Computed values

a mean-field microkinetic model on rev-vdW-DF2 (worse than guessing on published processes) run on thermal ALD of Ru on Ru(10-15) from Ru(EtCp)(dmpd), then O3, doses: 10 Pa for 2 s then 100 Pa for 10 s, with 5 s purges, dmpd: 2,4-dimethylpentadienyl (remark: this model missed its lab check; every site acts as a step edge in the model; the precursor already loosens a ligand as it lands; the model has no sink for the precursor's carbon, so any that stays limits growth; saturation is unsure, as dense layers rebuild the surface; no growth of Ru, with solid RuO2 favoured; that may be false, as this functional puts deposition too far uphill) finished: net Ru GPC at 100 °C = 0.00 atoms/nm²